NaAl(CO3)2 [R-3, No. 148] | HSE | reaction energy for CO2 evolution: 0.63 eV per molecule
čejkaite (sodium uranyl tricarbonate) [Cc, No. 9] | HSE | reaction energy for CO2 evolution: 1.20 eV per molecule